First-principles data

We ran r2SCAN ΔSCF on a Ga atom (neighbours O at 1.81, 1.83 and 1.89 Å; H at 1.67 Å; nearest metal Zn at 3.01 Å; 1.67 Å from the defect) at an O vacancy holding two H (charge +2; as one H on metal and a hydroxyl; the missing O was bonded to 2 In and 1 Ga; nearest metals Ga at 1.9 Å, In at 2.0 Å, In at 2.3 Å, Ga at 3.3 Å and Zn at 3.6 Å) in amorphous InGaZnO4 (cooled at 3 K/ps) (remark: not checked against measurements; a learned potential made the glass; without the cell's charged background, about 0.2 eV higher per unit of positive charge) and found that its core-level Ga 2p binding-energy shift (relative to its element's mean in the defect-free film) is 0.21 eV.